Cr on Mg's site in MgZn3Se4 [P-43m] (an ordered alloy) was studied in DFT-HSE06 (remark: less sure for a partly filled d or f shell; the host's gap may be too narrow; this method missed its lab check), where its (+/0) CTL above the VBM equals 0.61 eV, its (+/0) CTL below the CBM equals 2.03 eV, its (0/−) CTL above the VBM equals 2.34 eV and its (0/−) CTL below the CBM equals 0.30 eV.

Ni_Al in ordered In0.25Al0.75P [P-43m, #215] (chemically ordered alloy) was studied in r²SCAN with HSE06 band edges (remark: less sure for a partly filled d or f shell; a charge may not be stable; the host's gap may be too narrow; this method missed its lab check), where its (2+/+) CTL above the VBM equals 0.09 eV, its (2+/+) CTL below the CBM equals 2.31 eV, its (+/0) CTL above the VBM equals 0.25 eV and its (+/0) CTL below the CBM equals 2.15 eV.

In_La in A-lanthanum sesquioxide was studied in r²SCAN with HSE06 band edges (remark: r2SCAN misplaces the host's 4f levels; the carriers may be the host's own; a charge may not be stable; the host's gap may be too narrow; the carriers probably lie mostly on the host's atoms), where its (2+/0) CTL above the VBM equals 1.08 eV and its (2+/0) CTL below the CBM equals 4.21 eV.

Within DD-r²SCAN, the Mg_Si-F_i associate in 4H-carborundum (at the h site of Si, total magnetic moment 1 μ_B for q = -2 and 0 μ_B for q = -3) (remark: one charge is never the lowest (negative U); the pair isn't bound at some charges) is found to have a (2−/3−) CTL above the VBM of 2.30 eV and a (2−/3−) CTL below the CBM of 1.21 eV.